Calculated properties

Compound & Case & Method & Remark & Result \\
\hline
bare Al(111) & ordered monolayer of the carboxylic acid C13H10O2 (R-COOH → RCOO* + ½ H2, R = biphenyl-4-yl), 4.84 molecules per nm², 2 per cell & rev-vdW-DF2 & - & number of adsorbate–surface bonds averaged over the molecules 2 per molecule; mean bonding distance between oxygen in the molecule and aluminum in the surface 1.92 Å \\
clean rutile SnO₂(110) slab & ordered monolayer of the carboxylic acid C3H6O2 (R-COOH → RCOO* + H*, R = ethyl, H* on a surface anion), grafting density 4.66 molecules/nm², 2 per simulation cell & rev-vdW-DF2 & sensitive to the slab's thickness; not every molecule is bonded to the surface; protons moved, so the layer isn't quite the equation's product & number of adsorbate–surface bonds averaged over the molecules 1 per molecule; mean bonding distance between oxygen in the molecule and tin in the surface 2.17 Å \\
adsorbate-free Ag(111) surface & ordered monolayer of the phosphonic acid C12H11O3P (R-PO(OH)2 → RPO3H* + ½ H2, R = biphenyl-4-yl), grafting density 3.97 molecules/nm², 2 per simulation cell & rev-vdW-DF2 & - & number of adsorbate–surface bonds averaged over the molecules 3 per molecule; mean bonding distance between oxygen in the molecule and silver in the surface 2.40 Å \\
adsorbate-free Ir(111) surface & ordered monolayer of the phosphonic acid C6H2F5O3P (R-PO(OH)2 → RPO3H* + ½ H2, R = pentafluorophenyl), grafting density 2.62 molecules/nm², 1 per simulation cell & rev-vdW-DF2 & - & number of adsorbate–surface bonds averaged over the molecules 2 per molecule; mean bonding distance between oxygen in the molecule and iridium in the surface 2.18 Å \\
adsorbate-free RuAl(110) & ordered monolayer of the phosphonic acid C6H2F5O3P (R-PO(OH)2 → RPO3H* + ½ H2, R = pentafluorophenyl), grafting density 3.19 molecules/nm², 2 per simulation cell & rev-vdW-DF2 & r2SCAN+rVV10's magnetism here may be an artefact & number of adsorbate–surface bonds averaged over the molecules 3 per molecule; mean bonding distance between oxygen in the molecule and ruthenium in the surface 2.35 Å; mean bonding distance between oxygen in the molecule and aluminum in the surface 1.96 Å \\
clean rutile TiO₂(110) slab & ordered monolayer of C6H6O (R-OH → RO* + H*, R = phenyl, H* on a surface anion), grafting density 5.23 molecules/nm², 2 per simulation cell & rev-vdW-DF2 & sensitive to the slab's thickness; not every molecule is bonded to the surface; protons moved, so the layer isn't quite the equation's product & number of adsorbate–surface bonds averaged over the molecules 0.5 per molecule; bond distance between the adsorbate O and the surface Ti 1.80 Å \\
alpha-phase Al₂O₃ with a clean exposed (0001) plane & ordered monolayer of the thiol C7H8S (R-SH → RS* + H*, R = benzyl, H* on a surface anion), grafting density 5.11 molecules/nm², 2 per simulation cell & rev-vdW-DF2 & - & number of adsorbate–surface bonds averaged over the molecules 1 per molecule; mean bonding distance between sulfur in the molecule and aluminum in the surface 2.21 Å \\